First-principles data

Crystal & Space group & Method & Remark & Energy of mixing from TiC and TiSi in the Fm-3m structure [meV/atom] \\
\hline
Ti$_{2}$SiC & #123 & SCAN & doubtful: the cell and its end members may not have kept one structure & 446.5 \\